{"formula": "C2H5ClN4", "sg": "No. 14", "xc": "r²SCAN+rVV10", "average electron effective mass [m0]": 6.70}
{"formula": "C6H11Cl5OZr", "sg": "No. 2", "xc": "r²SCAN+rVV10", "ΔE(VB1–VB2) [eV]": 0.00}
{"formula": "AsAtO5", "sg": "No. 9", "xc": "r2SCAN", "As 4s PDOS per atom integrated over occupied states": 0.5, "occupied As 4s band centre relative to the VBM [eV]": -9.09, "As 4p PDOS per atom integrated over occupied states": 1.1, "occupied As 4p band centre relative to the VBM [eV]": -5.11, "At 6p PDOS per atom integrated over occupied states": 1.9, "occupied At 6p band centre relative to the VBM [eV]": -5.59}
{"formula": "NaAgGaF6", "sg": "No. 102", "xc": "r²SCAN shifted to the HSE06 gap", "calculated onset energy in excess of the band gap Eg [eV]": 0.00, "absorption threshold for vertical transitions at α = 10 μm⁻¹ [eV]": 3.20, "α_direct at λ = 589 nm [per μm]": 0.00, "ideal solar cell efficiency η (thickness L = 0.5 μm, direct absorption) [%]": 6.4}
{"formula": "Ag2PbCdF6", "sg": "No. 14", "xc": "r2SCAN", "Ag 4d PDOS per atom integrated over occupied states": 9.9, "occupied Ag 4d band centre relative to the VBM [eV]": -0.83, "Pb 6s PDOS per atom integrated over occupied states": 1.9, "occupied Pb 6s band centre relative to the VBM [eV]": -5.08, "Pb 6p PDOS per atom integrated over occupied states": 0.7, "occupied Pb 6p band centre relative to the VBM [eV]": -3.98}
{"formula": "C13H11CuN3O2S", "sg": "No. 2", "xc": "r²SCAN+rVV10", "Cu 3d PDOS per atom integrated over occupied states": 9.2, "occupied Cu 3d band centre relative to the VBM [eV]": -2.00, "C 2p PDOS per atom integrated over occupied states": 2.7, "occupied C 2p band centre relative to the VBM [eV]": -5.32, "O 2p PDOS per atom integrated over occupied states": 5.1, "occupied O 2p band centre relative to the VBM [eV]": -3.72}
{"formula": "C12H16OSe2", "sg": "P-1", "xc": "r²SCAN+rVV10", "C 2p PDOS per atom integrated over occupied states": 2.9, "occupied C 2p band centre relative to the VBM [eV]": -5.38, "H 1s PDOS per atom integrated over occupied states": 0.7, "occupied H 1s band centre relative to the VBM [eV]": -5.99, "O 2p PDOS per atom integrated over occupied states": 4.3, "occupied O 2p band centre relative to the VBM [eV]": -4.37}
{"formula": "Sc3NiIr", "sg": "Pmmn", "xc": "r2SCAN", "mean Bader effective charge QB of Sc [e]": 1.44, "mean Bader effective charge QB of Ni [e]": -1.70, "mean Bader effective charge QB of Ir [e]": -2.62}
{"formula": "Ca5Ag2Au", "sg": "No. 140", "xc": "r2SCAN", "free-carrier plasma energy without interband screening [eV]": 3.23, "minimum principal-axis bare plasma energy ħω_p,min [eV]": 2.99, "lowest plasmon energy [eV]": 4.01, "energy width of the transparent range above the plasmon [eV]": 0.00, "−ε1/ε2 at 633 nm": 1.4, "solar-weighted absorptance of an optically thick sample [%]": 28}
{"formula": "W6Fe7 μ phase", "xc": "r2SCAN", "formation energy [eV/atom]": 0.13}
{"formula": "LaPd2Sn", "sg": "No. 62", "xc": "r2SCAN", "mean Bader effective charge QB of La [e]": 1.57, "mean Bader effective charge QB of Pd [e]": -0.84, "mean Bader effective charge QB of Sn [e]": 0.11}
{"formula": "NaCu2ThCl8", "sg": "No. 2", "xc": "r²SCAN+rVV10", "density-of-states mass of conduction electrons [m0]": 18, "effective density of states in the conduction band at 300 K [per cm³]": 1.9e+21, "energy distance to the next-lowest conduction band with the same spin orientation [eV]": 2.92, "hole density-of-states effective mass [m0]": 15, "effective density of states in the valence band at 300 K [per cm³]": 1.4e+21, "separation of the two highest valence bands in the VBM spin channel [eV]": 0.36}